Task: estimate the DFT (r2SCAN) result for P-4m2 GaAlAs₂ with 6.8×10²⁰ Mg atoms/cm³ occupying 6.25% of the Al positions (ordered alloy, periodic array of neutral dopants, at the undoped r2SCAN lattice, no spin-orbit coupling) (remark: not checked against measurements).
Answer: impurity scattering potential for holes (rms matrix element times cell volume) at q = 0.55 Å⁻¹ and 0.21 eV from the valence band edge 2 eV Å³

Task: estimate the LAK on r²SCAN geometries result for BP (F-43m) with Si on 3.12% of the P sites (1.3×10²¹ cm⁻³) (periodic array of neutral dopants, at the undoped r2SCAN lattice, no spin-orbit coupling) (remark: not checked against measurements).
Answer: impurity scattering potential for holes (rms matrix element times cell volume) at q = 0.69 Å⁻¹ and 0.43 eV from the valence band edge 63 eV Å³

Task: estimate the DFT (r2SCAN) result for GaSb (F-43m) with Hg replacing 3.12% of the Ga atoms (5.5×10²⁰ cm⁻³) (periodic array of neutral dopants, at the undoped r2SCAN+rVV10 lattice, no spin-orbit coupling) (remark: not checked against measurements).
Answer: impurity scattering potential for holes (rms matrix element times cell volume) at q = 0.52 Å⁻¹ and 0.30 eV from the valence band edge 99 eV Å³

Task: estimate the DFT (r2SCAN) result for hexagonal SiC (4H, P6₃mc) with 1.3×10²¹ Tl atoms/cm³ occupying 2.78% of the C positions (periodic array of neutral dopants, site beside 4 Si (hexagonal), at the undoped r2SCAN lattice, site symmetry 3m, no spin-orbit coupling) (remark: not checked against measurements; another form is close in energy, and other methods may prefer it).
Answer: impurity scattering potential for holes (rms matrix element times cell volume) at q = 0.79 Å⁻¹ and 0.27 eV from the valence band edge 81 eV Å³

Q: What does DFT (r2SCAN) give for heavily silicon-doped BAs (F-43m, 2.3×10²¹ dopant atoms/cm³ on 6.25% of the arsenic sites) (periodic array of neutral dopants, at the undoped r2SCAN lattice, no spin-orbit coupling) (remark: not checked against measurements)?
A: The impurity scattering potential for holes (rms matrix element times cell volume) at q = 0.93 Å⁻¹ and 0.52 eV from the valence band edge is 57 eV Å³.

Task: estimate the TASK on r²SCAN geometries result for AlAs (F-43m) with Mg on 6.25% of the Al sites (1.4×10²¹ cm⁻³) (periodic array of neutral dopants, at the undoped r2SCAN lattice, no spin-orbit coupling) (remark: not checked against measurements).
Answer: impurity scattering potential for holes (rms matrix element times cell volume) at q = 0.78 Å⁻¹ and 0.18 eV from the valence band edge 71 eV Å³

Task: estimate the LAK on r²SCAN geometries result for InAlP₂, P-4m2 phase, with 6.25% of P replaced by C (1.4 × 10^21 cm^-3) (ordered alloy, periodic array of neutral dopants, at the undoped r2SCAN lattice, no spin-orbit coupling) (remark: not checked against measurements).
Answer: impurity scattering potential for holes (rms matrix element times cell volume) at q = 0.78 Å⁻¹ and 0.21 eV from the valence band edge 3 eV Å³

Task: estimate the LAK on r²SCAN+rVV10 geometries result for 2H-MoS2 (P63/mmc) with P on 1.56% of the S sites (5.8×10²⁰ cm⁻³) (bulk layered crystal, periodic array of neutral dopants, at the undoped r2SCAN+rVV10 lattice, no spin-orbit coupling) (remark: not checked against measurements).
Answer: impurity scattering potential for holes (rms matrix element times cell volume) at q = 0.57 Å⁻¹ and 0.48 eV from the valence band edge 110 eV Å³

Q: What does HSE06 on r²SCAN geometries give for GaP (F-43m) with Mg replacing 3.12% of the Ga atoms (7.7×10²⁰ cm⁻³) (periodic array of neutral dopants, at the undoped r2SCAN lattice, no spin-orbit coupling) (remark: not checked against measurements)?
A: The impurity scattering potential for holes (rms matrix element times cell volume) at q = 0.58 Å⁻¹ and 0.27 eV from the valence band edge is 46 eV Å³.

Q: What does LAK on r²SCAN geometries give for SiGe (F-43m) with Be on 1.56% of the Ge sites (3.7×10²⁰ cm⁻³) (ordered alloy, periodic array of neutral dopants, at the undoped r2SCAN lattice, no spin-orbit coupling) (remark: not checked against measurements)?
A: The impurity scattering potential for holes (rms matrix element times cell volume) at q = 0.49 Å⁻¹ and 0.26 eV from the valence band edge is 70 eV Å³.

Task: estimate the HSE06 on r²SCAN geometries result for AlAs (F-43m) with Be replacing 3.12% of the Al atoms (6.8×10²⁰ cm⁻³) (periodic array of neutral dopants, at the undoped r2SCAN lattice, no spin-orbit coupling) (remark: not checked against measurements).
Answer: impurity scattering potential for holes (rms matrix element times cell volume) at q = 0.55 Å⁻¹ and 0.17 eV from the valence band edge 29 eV Å³

Q: What does HSE06 on r²SCAN geometries give for GaAs (F-43m) with Hg on 3.12% of the Ga sites (6.9×10²⁰ cm⁻³) (periodic array of neutral dopants, at the undoped r2SCAN lattice, no spin-orbit coupling) (remark: not checked against measurements)?
A: The impurity scattering potential for holes (rms matrix element times cell volume) at q = 0.55 Å⁻¹ and 0.27 eV from the valence band edge is 110 eV Å³.

Q: What does LAK on r²SCAN geometries give for BAs (F-43m) with C replacing 1.56% of the As atoms (5.7×10²⁰ cm⁻³) (periodic array of neutral dopants, at the undoped r2SCAN lattice, no spin-orbit coupling) (remark: not checked against measurements)?
A: The impurity scattering potential for holes (rms matrix element times cell volume) at q = 0.57 Å⁻¹ and 0.35 eV from the valence band edge is 16 eV Å³.

Q: What does HSE06 on r²SCAN geometries give for GaAlAs₂:Si (P-4m2, 6.25% of As sites, [Si] = 1.4×10²¹ cm⁻³) (ordered alloy, periodic array of neutral dopants, at the undoped r2SCAN lattice, no spin-orbit coupling) (remark: not checked against measurements)?
A: The impurity scattering potential for holes (rms matrix element times cell volume) at q = 0.78 Å⁻¹ and 0.23 eV from the valence band edge is 100 eV Å³.

Task: estimate the LAK on r²SCAN geometries result for GaAlAs2 (P-4m2) with Cd on 12.5% of the Al sites (1.4×10²¹ cm⁻³) (ordered alloy, periodic array of neutral dopants, at the undoped r2SCAN lattice, no spin-orbit coupling) (remark: not checked against measurements).
Answer: impurity scattering potential for holes (rms matrix element times cell volume) at q = 0.78 Å⁻¹ and 0.23 eV from the valence band edge 120 eV Å³

Q: What does DFT (r2SCAN) give for GaSb (F-43m) with Mg on 3.12% of the Ga sites (5.5×10²⁰ cm⁻³) (periodic array of neutral dopants, at the undoped r2SCAN+rVV10 lattice, no spin-orbit coupling) (remark: not checked against measurements)?
A: The impurity scattering potential for holes (rms matrix element times cell volume) at q = 0.52 Å⁻¹ and 0.30 eV from the valence band edge is 49 eV Å³.